We ran DFT-r2SCAN on O vacancy with added H near the amorphous Al2O3/amorphous InGaZnO4 interface (0.2 Å deep in a-InGaZnO4, measured from interface 1) (remark: one site in one model; a lower structure may be missing; the passivant doesn't stay bonded at the defect; its depth differs with its charge; not checked against measurements) and found that its energy released on binding a free H atom, with the defect in charge state +2 both before and after is 1.63 eV, its energy required to remove the H atom to a free atom, with the Fermi level at the VBM of amorphous InGaZnO4 is 4.54 eV, its Eb(H) at EF = midgap of a-InGaZnO4 (vs. free H atom, Eb > 0 means bound) is 3.78 eV and its energy released on binding a free H atom, with the Fermi level at the conduction-band minimum of amorphous InGaZnO4 is 3.03 eV.
We ran HISS on B on Si's site with added H near the interface of amorphous SiO2 on amorphous InGaZnO4 (model 2) (3.0 Å deep in a-SiO2, measured from interface 1) (remark: one site in one model; includes a wider rearrangement of the stack; not checked against measurements) and found that its Eb(H) at EF = midgap of a-InGaZnO4 (vs. free H atom, Eb > 0 means bound) is 5.10 eV and its energy released on binding a free H atom, with the Fermi level at the conduction-band minimum of amorphous InGaZnO4 is 3.33 eV.
When a near-interface O dangling-bond defect (O bonded to two Al) with additional H in a-Al2O3/monolayer MoS2 (2.0 Å deep in a-Al2O3, measured from interface 2) is calculated with r²SCAN+rVV10 (remark: one site in one model; a lower structure may be missing; a lower state of another sort isn't counted; not checked against measurements), the energy released on binding a free H atom, with the defect in charge state 0 both before and after is 5.02 eV, the binding energy (positive if bound) relative to a free H atom (Fermi level at the VBM of monolayer MoS2) is 5.02 eV, the binding energy (positive if bound) relative to a free H atom (Fermi level at mid-gap of monolayer MoS2) is 4.48 eV and the binding energy (positive if bound) relative to a free H atom (Fermi level at the CBM of monolayer MoS2) is 3.62 eV.
We ran DFT-r2SCAN on a Si dangling bond (backed by three O) with added H near the interface of SiO2 on Si(111) (4.8 Å deep in a-SiO2, measured from interface 2) (remark: one site in one model; a lower structure may be missing; the same calculation in HSE06 missed its lab check) and found that its energy released on binding a free H atom, with the defect in charge state 0 both before and after is 4.29 eV, its dissociation energy to release a free H atom with the Fermi level at the VBM of Si (positive if bound) is 4.29 eV, its BE relative to gas-phase atomic H (EF = (EC + EV)/2 of Si, positive = favorable binding) is 4.29 eV and its Eb vs. free H atom (EF = EC of Si, positive if bound) is 4.29 eV.
When C on Si's site with added H near the interface of SiO2 on the polar faces of 4H-SiC (5.8 Å into the 4H-SiC from interface 1, the Si face, (0001), of 4H-SiC against SiO2) is calculated with HISS (remark: one site in one model; not checked against measurements), the H removal energy referenced to the free atom at EF = Ev + Eg of 4H-SiC (positive if bound) is 2.55 eV.
We ran DFT-HSE06 on the Ti_In-H complex near the amorphous Al2O3/bixbyite In2O3(001) interface (3.7 Å inside the bixbyite In2O3 layer, measured from interface 1) (remark: one site in one model; not checked against measurements) and found that its energy released on binding a free H atom, with the defect in charge state +1 both before and after is 1.67 eV, its binding energy relative to an isolated H atom (positive when bound) with the Fermi level at the valence band maximum of bixbyite In2O3 is 4.65 eV, its hydrogen binding energy referenced to the isolated atom (Fermi energy at the center of the bixbyite In2O3 bandgap, positive if favorable) is 3.35 eV and its energy gain on capture of a neutral H atom from vacuum (Fermi level at the CBM of In2O3 in the bixbyite structure, positive if exothermic) is 2.05 eV.
When Sn_Ga-H complex near the a-HfO2/a-InGa3Zn2O8 interface (2.6 Å deep in a-InGa3Zn2O8, measured from interface 1) is calculated with HISS (remark: one site in one model; includes a wider rearrangement of the stack; not checked against measurements), the energy required to remove the H atom to a free atom, with the Fermi level at the VBM of amorphous InGa3Zn2O8 is 7.04 eV, the Eb(H) at EF = midgap of a-InGa3Zn2O8 (vs. free H atom, Eb > 0 means bound) is 5.13 eV and the energy released on binding a free H atom, with the Fermi level at the conduction-band minimum of amorphous InGa3Zn2O8 is 3.23 eV.
When W_In-H complex near the a-Al2O3/a-In3GaZn2O8 interface (2.5 Å deep in a-In3GaZn2O8, measured from interface 1) is calculated with HISS (remark: one site in one model; includes a wider rearrangement of the stack; not checked against measurements), the energy released on binding a free H atom, with the defect in charge state +2 both before and after is 2.79 eV.
We ran DFT-HSE06 on an N dangling bond (back-bonded to two Si atoms) with added H near the Si4O5N2/Si(001) interface (4.5 Å deep in a-Si4O5N2, measured from interface 2) (remark: one site in one model; a lower structure may be missing; not checked against measurements) and found that its energy released on binding a free H atom, with the defect in charge state 0 both before and after is 5.03 eV, its dissociation energy to release a free H atom with the Fermi level at the VBM of Si (positive if bound) is 4.68 eV, its BE relative to gas-phase atomic H (EF = (EC + EV)/2 of Si, positive = favorable binding) is 4.12 eV and its Eb vs. free H atom (EF = EC of Si, positive if bound) is 3.56 eV.
We ran HISS on O vacancy with added H near the amorphous HfO2/amorphous InGaZnO4 interface (0.0 Å deep in a-HfO2, measured from interface 1) (remark: one site in one model; includes a wider rearrangement of the stack; a lower structure may be missing; the passivant doesn't stay bonded at the defect; its depth differs with its charge; not checked against measurements) and found that its energy required to remove the H atom to a free atom, with the Fermi level at the VBM of amorphous InGaZnO4 is 6.33 eV and its Eb(H) at EF = midgap of a-InGaZnO4 (vs. free H atom, Eb > 0 means bound) is 4.55 eV.
We ran HISS on In on Si's site with added H near the interface of HfO2/SiO2 on Si0.75Ge0.25(001) strained to Si (interface 1 (upper (001) face of Si0.75Ge0.25 under SiO2), 3.0 Å into Si0.75Ge0.25) (remark: one site in one model; not checked against measurements) and found that its energy released on binding a free H atom, with the defect in charge state 0 both before and after is 2.38 eV, its energy gain upon attaching an isolated hydrogen atom with the electron chemical potential at the VBM of Si0.75Ge0.25 is 2.38 eV, its energy cost of removing the bound H as a free atom with EF at mid-gap of Si0.75Ge0.25 is 1.95 eV and its H binding energy Eb (free-atom reference, positive if bound, EF at the Si0.75Ge0.25 CBM) is 1.37 eV.
When a regular Sn-Al bond with added H near the interface of amorphous Al2O3 on SnO(001) (0.7 Å into the SnO from interface 1) is calculated with r²SCAN+rVV10 (remark: one site in one model; the passivant doesn't stay bonded at the defect; the defect moves or rebonds away from this site; not checked against measurements), the energy gain upon attaching an isolated hydrogen atom with the electron chemical potential at the VBM of SnO is 2.06 eV, the energy cost of removing the bound H as a free atom with EF at mid-gap of SnO is 2.06 eV and the H binding energy Eb (free-atom reference, positive if bound, EF at the SnO CBM) is 2.06 eV.
When an O vacancy with added H near the interface of amorphous Al2O3 on amorphous SiO2 (1.2 Å into the amorphous Al2O3 from interface 1) is calculated with HISS (remark: one site in one model; a nearby site is lower; a lower state of another sort isn't counted; includes a wider rearrangement of the stack; a lower structure may be missing; the passivant doesn't stay bonded at the defect; not checked against measurements), the energy required to remove the H atom to a free atom, with the Fermi level at the VBM of amorphous Al2O3 is 5.07 eV.
We ran DFT-r2SCAN on N_O-H complex near the a-HfO2/a-InGaZn4O7 interface (2.7 Å deep in a-InGaZn4O7, measured from interface 1) (remark: one site in one model; not checked against measurements) and found that its energy released on binding a free H atom, with the defect in charge state 0 both before and after is 4.13 eV and its energy released on binding a free H atom, with the Fermi level at the conduction-band minimum of amorphous InGaZn4O7 is 3.98 eV.
We ran DFT-HSE06 on O vacancy with added H near the amorphous Al2O3/amorphous InGa3Zn2O8 interface (1.2 Å deep in a-Al2O3, measured from interface 1) (remark: one site in one model; a nearby site is lower; a lower state of another sort isn't counted; includes a wider rearrangement of the stack; a lower structure may be missing; the passivant doesn't stay bonded at the defect; its depth differs with its charge; not checked against measurements) and found that its energy required to remove the H atom to a free atom, with the Fermi level at the VBM of amorphous InGa3Zn2O8 is 5.55 eV and its Eb(H) at EF = midgap of a-InGa3Zn2O8 (vs. free H atom, Eb > 0 means bound) is 4.11 eV.
When the near-interfacial N_Si defect with H incorporated in Al2O3-on-Si(001) (interface 1 (Al2O3 on the upper Si(001) face), 3.5 Å into the Si) is calculated with DFT-r2SCAN (remark: one site in one model; includes a wider rearrangement of the stack; not checked against measurements), the energy released on binding a free H atom, with the defect in charge state +1 both before and after is 2.17 eV.